DFT results

With rSCAN, we obtain for tetragonal SrAl₂Se₄ [I422] (remark: doubtful: it includes the strain energy of another functional's geometry) a formation energy from the elements of -1.46 eV atom⁻¹.

With r2SCAN+SOC, we obtain for tetragonal Ba₂CaAu [P4/mmm] a formation energy from the elements of -0.39 eV atom⁻¹.

With HSE, we obtain for rhombohedral Ti₂SnN [R3m] a formation energy from the elements of -1.10 eV atom⁻¹.

With OFR2, we obtain for trigonal ZrPdTe₄ [P-3m1] a formation energy from the elements of -0.65 eV atom⁻¹.

Calculations on tetragonal BaTaO₃ [P4/mmm] with GGA-PBEsol yield a formation energy from the elements of -3.03 eV atom⁻¹.

With PET-MAD-S 1.6 (machine-learned potential), we obtain for orthorhombic Cu₂PbSe₂Te [Imm2] a formation energy from the elements of -0.22 eV atom⁻¹.

With GGA-PBEsol, we obtain for tetragonal BaCu₃In [I4mm] a formation energy from the elements of -0.01 eV atom⁻¹.

Calculations on monoclinic CsRb₂TlCl₄ [P2/m] with r²SCAN yield a formation energy from the elements of -1.96 eV atom⁻¹.

With MACE-MPA-0 (machine-learned potential), we obtain for Ag2CaPbBr6 [R3] a formation energy from the elements of -1.17 eV atom⁻¹.

With MACE-MPA-0 (machine-learned potential), we obtain for orthorhombic Ti₃HfC₂N₂ [Cmmm] a formation energy from the elements of -1.36 eV atom⁻¹.

With LDA, we obtain for orthorhombic BaSrAu₄ [Immm] (remark: doubtful: it includes the strain energy of another functional's geometry) a formation energy from the elements of -0.66 eV atom⁻¹.

With PBEsol+SOC, we obtain for tetragonal TaAu [P4/mmm] a formation energy from the elements of -0.10 eV atom⁻¹.

With BEEF-vdW, we obtain for EuAgTeF [P4/nmm] a formation energy from the elements of -1.94 eV atom⁻¹.

With PET-OMat-S (machine-learned potential), we obtain for tetragonal TiNiPt₅ [P4/mmm] a formation energy from the elements of -0.32 eV atom⁻¹.

With SevenNet-l3i5 (machine-learned potential), we obtain for trigonal Co₂Al₃ [P-3m1] a formation energy from the elements of -0.57 eV atom⁻¹.

With BEEF-vdW, we obtain for trigonal La₂Ag₂SiSn [P3m1] a formation energy from the elements of -0.55 eV atom⁻¹.

With PET-OMAD-S (machine-learned potential), we obtain for rhombohedral HgCN₂ [R-3m] a formation energy from the elements of 0.44 eV atom⁻¹. Experimentally, HgCN2 (phase not stated) has a formation enthalpy of 0.715 eV/atom (298 K).

Calculations on trigonal In₂AlNAs₂ [P3m1] with HSE yield a formation energy from the elements of -0.24 eV atom⁻¹.

With WC, we obtain for tetragonal BaAl₂S₄ [I422] a formation energy from the elements of -1.51 eV atom⁻¹.

With MS2, we obtain for monoclinic Pb₃Sn₂CdTe₆ [C2/m] (remark: doubtful: it includes the strain energy of another functional's geometry) a formation energy from the elements of -0.31 eV atom⁻¹.

With rev-vdW-DF2, we obtain for rhombohedral Sb₂S₂Te [R-3m] a formation energy from the elements of -0.21 eV atom⁻¹.

With LAK, we obtain for tetragonal LaCoZnGa₂ [I-4m2] (remark: doubtful: it includes the strain energy of another functional's geometry) a formation energy from the elements of -0.46 eV atom⁻¹.

Calculations on monoclinic HfZr₅In₃N₃ [Cm] with PET-OMat-S (machine-learned potential) yield a formation energy from the elements of -1.10 eV atom⁻¹.

Calculations on trigonal NaMgAu₂In₂ [P-3m1] with GGA-PBEsol yield a formation energy from the elements of -0.34 eV atom⁻¹.

Calculations on tetragonal V₂MoSi [P4₂/mmc] with LAK (remark: doubtful: it includes the strain energy of another functional's geometry) yield a formation energy from the elements of -0.44 eV atom⁻¹.

With GGA-PBEsol, we obtain for In4PN2Sb [Pm] a formation energy from the elements of 0.09 eV atom⁻¹.

Calculations on monoclinic Mg₄Cu₃AgAl₄ [P2/m] with SevenNet-0 (machine-learned potential) yield a formation energy from the elements of -0.20 eV atom⁻¹.

With GGA-PBEsol, we obtain for In3Ga2AlP6 [P3m1] a formation energy from the elements of -0.30 eV atom⁻¹.

With r²SCAN, we obtain for tetragonal MgZnO₂ [I4₁/amd] a formation energy from the elements of -2.30 eV atom⁻¹.

With GGA-PBEsol, we obtain for rhombohedral Nb₃C₂ [R-3c] a formation energy from the elements of -0.61 eV atom⁻¹.

With RPA@PBEsol, we obtain for cubic MnNi₇ [Fm-3m] (remark: doubtful: it includes the strain energy of another functional's geometry) a formation energy from the elements of -0.08 eV atom⁻¹.

With r2SCAN+D3(BJ)-ATM, we obtain for trigonal Sn₂HfS₃Se₃ [P3m1] a formation energy from the elements of -0.90 eV atom⁻¹.